First-principles data

Crystal & Symmetry & Case & Theory & Remark & Result \\
\hline
metallic rhodium (Rh) & Fm-3m & freestanding 0.67-nm-thick (110)-oriented thin film, 5 ML thick & RPBE on rescaled r2SCAN geometries & this method missed its lab check on elements' work functions & Φ 4.36 eV \\
bare molybdenum(110) & - & reaction MoOF4 → MoOF3* + F* at a full inhibitor layer of bis(dimethylamino)dimethylsilane (bound by SiMe2(NMe2)2 → SiC6H17N2* + ½ H2; 2.0 per nm²), less one molecule per cell,, lateral cell area: 1.54 nm² & optB88-vdW//r2SCAN+rVV10 & not checked against measurements & ETS relative to the separated reactants -3.98 eV; ETS − EIS, with the adsorbed state as initial state (IS) 0.08 eV; adsorbed-product state energy with respect to the isolated reactants -4.35 eV \\